Simulation summary

Formula, Space group, Case, Method, Bader charge on Mn in the most stable configuration [e], "m_Mn, lowest-energy state [μ_B]", Ground-state relaxation volume [Å³], d_min(Mn-N) in the lowest-energy configuration [angstrom], d_min(Mn-Ta) in the lowest-energy configuration [angstrom]
hexagonal tantalum mononitride, "P-6m2, hexagonal", diffusion of interstitial manganese, r2SCAN, -0.17, 0.39, 15.1, 1.78, 2.28